When an unsupported 2-cation-layer (100) slab cleaved from ferroelectric o-Hf0.5Zr0.5O2 (Pca21) (adsorbate-free, polar axis c, Hf and Zr ordered in alternate layers, +/− faces defined by the as-cleaved polarization) is calculated with one-shot HSE06 on r²SCAN+rVV10 orbitals and geometries (remark: not checked against measurements; the film left that phase as it relaxed, and what it became depends on the search; the k-mesh can miss a band edge), the ionization energy I at the face with positive polarization charge is 8.35 eV, the IP on the negative side of the polarization is 8.35 eV, the electron affinity (positive polarization face) is 2.79 eV, the EA (negative polar face) is 2.80 eV and the computed energy band gap (counting any surface states) is 5.56 eV.